Computed values

Calculations on ordered Hg0.2Zn0.8S0.4Te0.6 in #8 with Stillinger-Weber (force field) yield a frequency of the lowest Γ-point optical mode (negative values denote imaginary frequencies) of 53.91 1/cm. Calculations on Br substituting for I (3-fold site) in EuI2 in Pbca (1 in 16) with PBEsol yield a ΔE_sub of -0.45 eV. Calculations on the (10-10) facet of TaNiSi in #189 (t_film = 5.3 Å) with HISS yield a density of states within about 0.2 eV of the Fermi energy of 0.471 states/eV per atom. With r2SCAN+SOC, we obtain for the (10-10) facet of LuCuAl in #189 (t_film = 12.1 Å) (remark: doubtful) a density of states within about 0.2 eV of the Fermi energy of 0.544 states/eV per atom.